Calculated properties

| crystal | space group | theory | result |
|---|---|---|---|
| P2Se2O9 | Cc | r²SCAN | ⟨q_Bader⟩(P) 3.86 e; ⟨q_Bader⟩(Se) 2.19 e; ⟨q_Bader⟩(O) -1.34 e |
| Pb2VBr6 | R-3 | r2SCAN+U+rVV10 | electron band mass 0.48 mₑ |
| Na3I2Br | I4/mmm | HSE | calculated Eg^dir 4.82 eV; calculated band gap with SOC 4.47 eV; calculated min. direct gap (incl. SOC) 4.47 eV |
| ScZrAg6 | Pmm2 | r²SCAN | 3d-projected local density of states at the Fermi level per eV per scandium atom 0.92; 4d-projected local density of states at the Fermi level per eV per zirconium atom 1.63; 4d-projected local density of states at the Fermi level per eV per silver atom 0.055 |